Computed values

At the DFT (r2SCAN) level, Mn on Al's site in NiAl (Pm-3m) (CsCl type structure, 108-site supercell) (remark: not checked against measurements; the lone C has another site of nearly the same energy) shows a site preference energy (by which it's more stable than Mn on Ni's site, with the chemical potentials of the host's elements equally far below the pure elements') of 0.54 eV.